an interstitial Ca in organosilicate glass (SiCOH) with a methyl-to-Si ratio of 1 (charge +1, Fermi level at the gap centre, ⟨lowest-energy site⟩ averaged over the simulation cells) was studied in HSE06 on r2SCAN geometries (remark: not checked against measurements; the glass is a bond-switching model), where its solution energy (against a free Ca atom) equals -1.67 eV. RuCl₂(CO)₃* + Al* -> RuCl(CO)₃* + AlCl* on Ru (0001) was studied in RPBE//rev-vdW-DF2 (remark: this method puts whole depositions too far uphill), where its reaction energy (each species adsorbed separately) equals -1.23 eV. Within r2SCAN-D4//PBE0-D3(BJ), the gas-phase reaction Zn(CH2Ph)Cl → ZnCl + CH2Ph (remark: the same calculation in ωB97M-V missed its lab check) is found to have a bond dissociation enthalpy at 298 K of 233.0 kJ/mol. A freestanding [0001]-oriented nanowire, 0.56 nm in diameter, of hexagonal palladium silicide Pd₂Si (P-62m, no. 189) (6-atom Pd₄Si₂ repeat unit) was studied in RPBE on rescaled r2SCAN geometries (remark: this method missed its lab check on elements' work functions; partly reconstructed from the ideal cut), where its work function equals 3.86 eV. Within PBEsol + Landauer transport, interstitial S atom at the asymmetric Σ75 interface joining (3 -4 0) and (2 -11 10) faces of fcc Cu grains, 52.2° misorientation (MLIP stability rank 45/62 (rank 1 most stable), solute coverage 1.04 atoms/nm²) (remark: the same calculation in r2SCAN missed its lab check on pure metals' clean boundaries; the solute changed the boundary's structure) is found to have a specific resistance added to the clean boundary's of 0.106 fΩ m², a specific resistance of 0.301 fΩ m², a mean electron reflection probability of 26.1 % and a Landauer conductance per area of 0.8644 ×10¹⁵ S/m². tetragonal niobium silicide Nb₅Si₃ (I4/mcm, no. 140) (after r2SCAN structural relaxation) was studied in LAK + Boltzmann transport with a constant mean free path (remark: not checked against measurements), where its transverse orbital magnetoresistance Δρ/ρ (averaged over three axes, with field times mean free path at 100 T nm) equals 3.6 %, its transverse orbital magnetoresistance Δρ/ρ (averaged over three axes, with field times mean free path at 1000 T nm) equals 68 %, its longitudinal orbital magnetoresistance Δρ/ρ (averaged over three axes, with field times mean free path at 100 T nm) equals 1.9 % and its longitudinal orbital magnetoresistance Δρ/ρ (averaged over three axes, with field times mean free path at 1000 T nm) equals 28 %. the gas-phase reaction BiMe3 + H2O → BiMe2(OH) + CH4 was studied in transition-state theory on ωB97M(2)//PBE0-D3(BJ) (remark: not checked against measurements; the barrier from the reactants' complex may be much higher), where its log10 of the rate per molecule in s⁻¹ under 100 Pa of the co-reactant (200 °C) equals -14.8, its log10 of the rate per molecule in s⁻¹ under 100 Pa of the co-reactant (300 °C) equals -11.7 and its log10 of the rate per molecule in s⁻¹ under 100 Pa of the co-reactant (400 °C) equals -9.4. Within r2SCAN+rVV10, a surface Si atom (bonded to 3 Si and 4 Ti, and to Ru of the adsorbate; 0.7 Å below the adsorbate-free surface's top heavy atom) beside intact adsorbed RuO4 on TiSi₂(001) (Strukturbericht C54, clean surface) (areal coverage of 0.64 per square nanometer) (remark: the thin slab distorts; the surface is metastable, as it has a lower form; partly dissociated, with a bond stretched by over 18%; at best metastable, as a reacted form is lower; a bond of the surface opens) is found to have a shortest bond length Si-Si of 2.25 Å, a longest bond length Si-Si of 2.60 Å, a shortest bond length Si-Ti of 2.53 Å, a longest bond length Si-Ti of 2.91 Å and a bond length Si-Ru (to the adsorbate) of 2.25 Å. Within DFT (r2SCAN), F on O's site next to a vacancy of O in HfO2 (Pca21) (in the lowest form on its migration path) (remark: the pair may not be bound; a rival form or path lies close; not checked against measurements) is found to have a lowest principal value of the elastic dipole (positive if it expands the crystal) (charge +3, Fermi level at the valence band top) of -3.7 eV, a middle principal value of the elastic dipole (positive if it expands the crystal) (charge +3, Fermi level at the valence band top) of 4.7 eV and a highest principal value of the elastic dipole (positive if it expands the crystal) (charge +3, Fermi level at the valence band top) of 7.4 eV. the reaction cyclo[C(CH3)CH2CH2CHCH]* → MeCpH* + H* on Ir(111) (MeCpH: 1-methylcyclopentadiene) was studied in RPBE//rev-vdW-DF2, where its activation barrier from the adsorbed reactant equals 0.44 eV. Within hybrid DFT (HSE06), wz-GaN with a cation-site Dy concentration of 8.33% (relaxed lattice parameters and positions (zero stress), one Ga₄₄Dy₄N₄₈ SQS, no configurational averaging) (remark: not checked against measurements) is found to have a static permittivity perpendicular to c (at fixed strain) of 9.77 and a static permittivity along c (at fixed strain) of 11.21. Within HSE06 (relaxed in HSE06), one added water molecule (whole or as two hydroxyls) in amorphous In-Zn oxide (In:Zn = 2:1) (at a site beside a void where it rests at charge 0 as two hydroxyls, with O bonded to Zn at 1.94 Å, In at 2.18 Å, Zn at 2.23 Å, and O bonded to Zn at 2.20 Å, In at 2.20 Å, In at 2.21 Å, Fermi level at the conduction band minimum, against water vapour) (remark: a learned potential made the glass; not checked against measurements, and a related check on crystals missed; without dispersion; one site in one model) is found to have a formation energy (charge 0) of -0.49 eV. Within DFT-PBEsol, ZnO (wurtzite) ((0001) thin film under -2% epitaxial strain, equal biaxial, single domain) (remark: not checked against measurements) is found to have a piezoelectric constant e33 of 1.03 C/m², a piezoelectric constant e31 of -0.81 C/m², a piezoelectric constant e15 of -0.58 C/m² and a piezoelectric constant e31,f of a clamped film of -1.29 C/m². Within DFT (r2SCAN), oxygen vacancy in amorphous indium–gallium–zinc oxide (In:Ga:Zn atomic ratio 3:2:1) (mean over O[2In+1Ga] environments) (remark: a learned potential made the glass; not checked against measurements) is found to have an energy relative to the average O site (charge +2) of 0.00 eV. the reaction AlH(EtCp)* → AlH* + (EtCp)* on Al/Ni-terminated NiAl(110) was studied in harmonic transition-state theory on optB88-vdW//rev-vdW-DF2 (remark: the same calculation in rev-vdW-DF2 missed its lab check on barriers), where its log10 of the forward rate constant in s⁻¹ (200 °C) equals -2.3, its log10 of the forward rate constant in s⁻¹ (300 °C) equals 0.4, its log10 of the forward rate constant in s⁻¹ (400 °C) equals 2.3 and its log10 of the backward rate constant in s⁻¹ (300 °C, per site at unit coverages) equals 4.8. Within DFT (r2SCAN), an O atom (bonded to 3 In and 1 Zn; 3.60 Å from the defect) at an O vacancy (charge 0; the missing O was bonded to 3 In and 1 Zn; nearest metals Zn at 1.6 Å, In at 2.0 Å, In at 2.2 Å, In at 2.4 Å and In at 3.6 Å) in amorphous oxide with a metal composition of In:Ga:Zn = 5:1:3 (remark: such values missed their lab check; a learned potential made the glass; it may ionize in a larger cell) is found to have a quadrupole coupling C_Q of ¹⁷O of -2.66 MHz and a field-gradient asymmetry η of 0.46. Within rev-vdW-DF2 on r2SCAN+rVV10 geometries, single Ir atom on freestanding 1H-phase MoS₂ monolayer with both S atoms removed from each of two neighbouring columns (remark: not checked against measurements; a trap on the path costs more to leave; assumes that the spin changes freely; leaving the opening costs more) is found to have a barrier to pass through the sheet from where it lands of 0.49 eV. Within transition-state theory on optB88-vdW//r2SCAN+rVV10, HfI4 adsorbed on a full inhibitor layer of butanal (bound by butanal → C4H7O* + ½ H2; 4.0 per nm²) on clean tungsten (110) surface (surface cell area 1.48 nm², p = 10 Pa) (remark: not checked against measurements; with estimated vibrations) is found to have a log10 of the equilibrium fractional coverage by the intact molecule, ignoring reactions (250 °C) of -9.9. Within r2SCAN+rVV10//rev-vdW-DF2, CH₃C(C)C(CH)CH₃* → CH₃C(C)CCH₃* + CH* on Ru/Si-terminated RuSi(110) with the CsCl structure (remark: not checked against measurements) is found to have a reaction energy (each species adsorbed separately) of 0.48 eV. Within rev-vdW-DF2, the band of the antisymmetric Si-H stretch of SiH2 bonded to C and Si (one mode per cell) at the reacting site after the step SiH3CH3(g) → SiH2CH3* + H* (at an adatom and the nearest rest atom (bare Si and bare Si)) on clean Si(111)-2×2 with adatoms (1.5 nm² surface cell) (remark: the product may have lower forms) is found to have a harmonic wavenumber of 2109 cm-1. O trapped at a vacancy of N in Ta2N (P-31m) (the lowest of the inequivalent N sites) was studied in RPBE on rescaled r2SCAN geometries (remark: not checked against measurements), where its log10 of the vacancies per host atom needed to trap half of the O (100 °C) equals -24.4, its log10 of the vacancies per host atom needed to trap half of the O (400 °C) equals -13.7 and its log10 of the vacancies per host atom needed to trap half of the O (800 °C) equals -8.7. Within LAK on r2SCAN geometries, SiGe (F-43m) with P on 6.25% of the Ge sites (1.5×10²¹ cm⁻³) (ordered alloy, periodic array of neutral dopants, at the undoped r2SCAN lattice, no spin-orbit coupling) (remark: not checked against measurements; the sampled k-points may miss some valleys) is found to have a Fermi level above the conduction band edge (undoped host with as many electrons in jellium) of 0.348 eV. The band of the torsion of OH bonded to Ga (mixed with the Ga-O stretch of OH bonded to Ga; torsion of OH2 bonded to Ga; the highest in wavenumber of 4 such; one mode per cell) on GaN(0001) with Ga on-top site coverages θ(OH) = 0.75 and θ(H₂O) = 0.25 (1.0 nm² surface cell) was studied in r2SCAN+rVV10 (remark: not checked against measurements; the slab has an unscreened polarization field), where its infrared intensity (per cell, field normal to the surface) equals 38 km/mol. the reaction Ir(acac)3* → Ir(acac)2* + acac* on Al/Ir-terminated IrAl(110) (acac: acetylacetonate) was studied in optB88-vdW//rev-vdW-DF2 (remark: the same calculation in rev-vdW-DF2 missed its lab check; DFT didn't follow the whole path), where its activation barrier from the adsorbed reactant equals 0.80 eV and its energy of the transition state relative to the gas-phase reactant equals -0.65 eV. Cu on Zr's site in monoclinic ZrO2 (P21/c) (charge 0, spin 1/2, about C1 symmetry, nucleus: O with 1 Cu at 1.86 Å and 2 Zr at 2.14 to 2.20 Å, 2.77 Å from the atom with the most spin) was studied in hybrid DFT (HSE06), where its isotropic ¹⁷O hyperfine coupling a equals -6.94 MHz, its axial ¹⁷O hyperfine coupling b (A∥ = a + 2b) equals -4.68 MHz, its quadrupole coupling eQVzz/h of ¹⁷O equals -7.14 MHz, its field-gradient asymmetry η equals 0.44, its net spin on the atom (in its Voronoi cell) equals 0.027 electrons and its net s spin on the atom (in its PAW sphere) equals 0.001 electrons. parallel bilayer WS₂ on the sliding pathway with initial state AbA BcB and final state AbA CaC (0.5 GPa pressure applied perpendicular to the layers, first letter is the lowest site, anion sites in capitals) was studied in DFT (LDA) (remark: the same calculation in r2SCAN+rVV10 missed its lab check), where its width of a shear domain wall (Frenkel-Kontorova model) equals 3.58 nm. Fe incorporated on the In sublattice in cubic In₂O₃ (S6-symmetric In site, charge +2, 3 unpaired electrons, no free-carrier scattering, 1e20 defects/cm³) was studied in PBEsol (partly with r2SCAN force constants) + T-matrix and Boltzmann transport (remark: the same calculation in r2SCAN missed its lab check on dopants that give free carriers; leaves out scattering by the defect's spin or reorientation; the change in the bonds probably reaches beyond the atoms calculated), where its mean phonon-defect scattering rate from the mass change alone (0.5 THz) equals 0.0044 ns⁻¹, its mean phonon-defect scattering rate from the mass change alone (1 THz) equals 0.069 ns⁻¹, its mean phonon-defect scattering rate from the mass change alone (1.5 THz) equals 0.35 ns⁻¹, its mean phonon-defect scattering rate from the mass change alone (2 THz) equals 1.2 ns⁻¹, its mean phonon-defect scattering rate from the mass change alone (3 THz) equals 11 ns⁻¹ and its mean phonon-defect scattering rate from the mass change alone (4 THz) equals 24 ns⁻¹. the decomposition of adsorbed Al(CH₃CH(CH₂)CH₃)I2 to surface-bound Al(CH₃CH(CH₂)CH₃)I and one I adatom on the Al-terminated (110) surface of Al₃Ti was studied in RPBE//rev-vdW-DF2, where its energy of the transition state relative to the gas-phase reactant equals -0.82 eV. Within ωB97M-V//ωB97X-D3(BJ), the gas-phase dissociation SeMeBr⁺ → SeMe + Br⁺ (remark: not checked against measurements) is found to have a dissociation energy at 0 K of 5.16 eV. a free pair of neutral neon and lutetium atoms (lowest electronic state located, positive if the negative end points away from Lu) was studied in scalar-relativistic r2SCAN, where its dipole moment (0.25 Å apart) equals -1.65 D, its dipole moment (0.3 Å apart) equals -1.70 D, its dipole moment (0.35 Å apart) equals 0.46 D, its dipole moment (0.4 Å apart) equals 1.72 D, its dipole moment (0.45 Å apart) equals 1.75 D and its dipole moment (0.5 Å apart) equals 1.70 D. A Zn atom (neighbours O at 1.96, 1.98, 2.01 and 2.07 Å; nearest metal In at 2.89 Å; 4.21 Å from the defect) at an O vacancy (charge +1; the missing O was bonded to 3 Ga; nearest metals Ga at 1.8 Å, Ga at 1.9 Å, Ga at 2.1 Å, Zn at 2.7 Å and Ga at 3.6 Å) in amorphous In-Ga-Zn oxide (In:Ga:Zn = 1:2:1) was studied in DFT (r2SCAN) (remark: not checked against measurements; a learned potential made the glass; the isotropic part lacks core polarization; this form is never the stable one in HSE06), where its isotropic ⁶⁷Zn hyperfine coupling equals 12.7 MHz, its principal ⁶⁷Zn hyperfine value (smallest in size) equals 11.7 MHz, its principal ⁶⁷Zn hyperfine value (middle in size) equals 12.1 MHz and its principal ⁶⁷Zn hyperfine value (largest in size) equals 14.2 MHz. the gas-phase dissociative electron attachment e⁻ + Ga(NEtMe)3 → Ga(NEtMe)2 + NEtMe⁻ was studied in PBE0-D3(BJ)//ωB97X-D3(BJ) (remark: not checked against measurements), where its thermochemical threshold energy at 0 K equals 2.47 eV.